Computed values

When stannite Ag2CdGeSe4 (I-42m) is calculated with r2SCAN+rVV10, the bulk modulus is 55 GPa.
We ran r2SCAN on Y2P4O13 (C222_1) and found that its bulk modulus is 76 GPa.